According to HISS, the Te_Ta defect (site 1 of 2) in 4Hb-TaS2 in P63/mmc (doped with 25% tellurium) has a density of states within about 0.4 eV of the Fermi level of 0.397 states/eV per atom. According to GAM, the V_Pd^0 defect in PdIn2 intermetallic in I4/mcm (24-site supercell) has a density of states within about 0.4 eV of the Fermi level of 0.437 states/eV per atom. According to optB88-vdW, Ca6TaO8 (calcium tantalum oxide) in Fm-3m has a density of states within about 0.4 eV of the Fermi level of 0.313 states/eV per atom. At the HSE06 hybrid DFT level, the V_Ni^0 defect in LaNiGe (lanthanum nickel germanide) in P63/mmc (24-site supercell) shows a density of states within about 0.4 eV of the Fermi level of 0.624 states/eV per atom.